DFT results

- Ir(111) with a quarter monolayer of O adsorbed at fcc hollows in a (2×2) pattern, surface Ir atom (bonded to 9 Ir, and to Cl of the adsorbate; 1.2 Å below the adsorbate-free surface's top heavy atom) beside intact adsorbed Cl2, adsorbed at a surface density of 0.98 × 10¹⁴ per cm²: RPBE ΔSCF on r²SCAN+rVV10 geometries (remark: at best metastable, as a reacted form is lower) BE(Ir 4f7/2) relative to the Fermi edge with single-line experimental calibration 60.55 eV, Ir 4f7/2 binding energy shift relative to the substrate peak -0.26 eV